Computed values

compound; symmetry; system; functional; remark; result
ZnTa2O6; P42/mnm; Cd substituting for Ta, 1 in 8; r2SCAN; -; "net magnetic moment of the simulation cell (spin only) 2.934 Bohr magnetons; maximum site-projected spin moment 0.351 Bohr magnetons"
Al₄PAsSb₂; R3m, rhombohedral; neutral Al antisite on the Sb site (site 2 of 2), 32-atom cell; HSE06; doubtful; "net magnetic moment of the simulation cell (spin only) 0.500 Bohr magnetons; maximum site-projected spin moment 0.049 Bohr magnetons"
V₂CaO₅; Pmmn, orthorhombic; S on the O site (next to 1 V), 1 in 20; r2SCAN+rVV10; not the ground state; "net magnetic moment of the simulation cell (spin only) 8 Bohr magnetons; maximum site-projected spin moment 0.935 Bohr magnetons"
Cd₂Mg₂Se₃Te; Cm, monoclinic; Tl on the Cd site (next to 4 Se), 1 in 8; SOGGA; doubtful: the moment doesn't fit the electron count, so bands are partly filled on this k-mesh; "net magnetic moment of the simulation cell (spin only) 0.832 Bohr magnetons; maximum site-projected spin moment 0.149 Bohr magnetons"
Mo₄SSe₂Te₅; P3m1, trigonal; neutral Se monovacancy (site 2 of 2), 36-atom cell; HISS; doubtful; "net magnetic moment of the simulation cell (spin only) 0.500 Bohr magnetons; maximum site-projected spin moment 0.218 Bohr magnetons"
In₆Te₂Se₃S; P3m1, trigonal; Sn on the In site (site 6 of 6), 1 in 18; rev-vdW-DF2; doubtful; "net magnetic moment of the simulation cell (spin only) 0.365 Bohr magnetons; maximum site-projected spin moment 0.051 Bohr magnetons"
PbC₂N₂S₂; C2/c, monoclinic; neutral C monovacancy, 28-atom cell; LDA; -; "net magnetic moment of the simulation cell (spin only) 2 Bohr magnetons; maximum site-projected spin moment 0.975 Bohr magnetons"
Al7P2As5; I-4m2; neutral Al-on-As antisite (site 2 of 3), 70-atom cell; r2SCAN+D4; -; "net magnetic moment of the simulation cell (spin only) 2 Bohr magnetons; maximum site-projected spin moment 0.365 Bohr magnetons"
tetragonal tungstic oxide; P4/ncc, tetragonal; Zn on the W site, 1 in 8; MGGAC; doubtful: the moment doesn't fit the electron count, so bands are partly filled on this k-mesh; "net magnetic moment of the simulation cell (spin only) 3.639 Bohr magnetons; maximum site-projected spin moment 0.996 Bohr magnetons"
MnZnY₂O₆; C2/m, monoclinic; Fe on the Mn site, 1 in 4; r2SCAN; -; "net magnetic moment of the simulation cell (spin only) 13 Bohr magnetons; maximum site-projected spin moment 3.293 Bohr magnetons"
potassium tantalum oxide; C2/c, monoclinic; neutral Ta monovacancy (4-fold site), 40-atom cell; r2SCAN; doubtful; net magnetic moment of the simulation cell (spin only) 1 Bohr magnetons
WMnN₂; P6₃/mmc, hexagonal; neutral N monovacancy, 32-atom cell; PBEsol; doubtful; net magnetic moment of the simulation cell (spin only) 18.75 Bohr magnetons